Computed values

crystal; space group; case; functional; remark; result
InGa6P3As4; R3m; +1% biaxial strain in the (0001) plane; PBEsol; -; "hole effective mass (harmonic mean over directions) 0.119 m₀; strain energy 2.055 meV per atom; average in-plane stress (tensile positive) 1.570 GPa"
MgMn7S4Se4; P3m1; -; PET-OMat-S (machine-learned potential); not the ground state; atomic volume 24.3 Å³ per atom
YZn2O6; No. 162; lattice fixed to that of YMn2O6; TPSS; doubtful: the cells may be in different spin or electronic states, so their differences needn't come from the stated change; N(E) within ~0.2 eV of EF 1.236 states/eV per atom
Cr3Mo3Si2; No. 148; +2% [1-100] uniaxial strain; optPBE-vdW; -; N(E) within ~0.4 eV of EF 0.645 states/eV per atom
SrPdIrAl5; No. 44; -; HSE06; -; elastic Debye temperature θD 337.4 K
O1-nickel dioxide; -; -0.8% [1-100] uniaxial strain; r²SCAN+rVV10; -; computed energy gap 1.15 eV
ordered Cd0.75Hg0.25S0.75Se0.25; No. 123; -; LDA; -; atomic volume 20.0 Å³ per atom
Fe6GaTl; P4/mmm; -1.5% biaxial strain in the (001) plane; PBEsol; -; "N(E) within ~0.2 eV of EF 0.469 states/eV per atom; spin polarization near the Fermi level -42.55 %; maximum site-projected spin moment 2.366 μ_B; magneto-crystalline anisotropy energy per atom (positive values indicate an easy axis) 0.077 meV per atom; uniaxial magnetocrystalline anisotropy constant Ku (positive for easy axis) 0.985 MJ/m³; orbital magnetic moment of the most magnetic element 0.063 μ_B"